Ni₂P₂O₇ (C2/m) / r²SCAN+U (remark: without LO-TO splitting) / highest-frequency Γ mode without LO–TO splitting: 1166 cm-1
SbTe₂Se₆ (C2/m), (20-1)-oriented surface / r²SCAN+rVV10 / work function Φ: 5.43 eV
Al₄CO₄ (Cmc2₁) / DFT-HSE06 / theoretical Eg^dir: 5.31 eV
KCOF₃ (P2₁/c), (10-2)-oriented surface / r²SCAN+rVV10 / surface energy γ: 0.24 J m⁻²
Pm₃CO₂ (C2/c) / linear response in r²SCAN / EPC constant λ: 0.38
LiCdGaS3 (Cm), (010) surface / DFT-r2SCAN / surface energy γ: 0.44 J m⁻²
Nd₃Ga₅SiO₁₄ (P3) / DFT-r2SCAN (remark: without LO-TO splitting) / highest-frequency Γ mode without LO–TO splitting: 959 cm-1
Li3LuCl6 (C2) / DFT-HSE06 / theoretical E_gap: 6.84 eV
intermetallic LiAcBi (P-6m2) / r²SCAN+rVV10 / modulus of rigidity: 34 GPa / modulus of elasticity: 82 GPa
GeTe (Cmcm), (010) surface / r²SCAN+D4 / surface energy γ: 0.14 J m⁻²
TiTaMo (C2/m) / the Boltzmann equation for a metal (r²SCAN, scaled by Ziman's formula, with PBEsol's spin-orbit correction) / phonon-limited resistivity at 77 K from the Ziman formula (r2SCAN, including any spin-orbit correction): 4.71 μΩ-cm
RbPbIO₆ (P6₃22), gap: own, wavelength: 589, thickness: 500 / r²SCAN with independent particles and r²SCANh's gap, at long wavelengths / n(0) (IPA): 1.81 / IPA birefringence Δn(0) in the static limit: 0.107